First-principles data

protonolysis reaction InF3(g) + CH3OH(g) → In(CH3O)F2(g) + HF(g) / ωB97M-V//ωB97X-D3(BJ) / Gibbs free energy change for the reaction at 200 °C and 1 bar: 28.4 kJ mol⁻¹ / Gibbs free energy change for the reaction at 300 °C and 1 bar: 29.6 kJ mol⁻¹ / Gibbs free energy change for the reaction at 400 °C and 1 bar: 30.7 kJ mol⁻¹
the gas-phase reaction HfCp2Cl2 + SiH3OH → Hf(OSiH3)CpCl2 + CpH, second reactant: a molecular model of a lone silanol, in its smallest model; surface modeled: silica / ωB97M-V//ωB97X-D3(BJ) (remark: not checked against measurements) / Gibbs free energy change for the reaction at 200 °C and 1 bar: -25.0 kJ mol⁻¹ / Gibbs free energy change for the reaction at 300 °C and 1 bar: -26.3 kJ mol⁻¹ / Gibbs free energy change for the reaction at 400 °C and 1 bar: -27.4 kJ mol⁻¹